DFT results

crystal, space group, theory, D(E) averaged from about 0.2 eV below to about 0.2 eV above E_F [states/eV per atom], average band velocity magnitude at E_F [10⁵ m/s], free-carrier plasma energy averaged over all directions [eV], "product of resistivity and electron mean free path, averaged over directions [10⁻¹⁶ Ω m²]"
InMgLi2, "Fm-3m, no. 225", PBEsol, 0.302, 10.01, 6.627, 11.32